[r2SCAN+rVV10] rhombohedral Sr2PtPI [R3m]: V/N = 27.9 Å^3/atom
[r2SCAN] FeTa3O6F6 [P-1]: volumetric mass density = 5.86 g/cc, cohesive energy = 6.27 eV/atom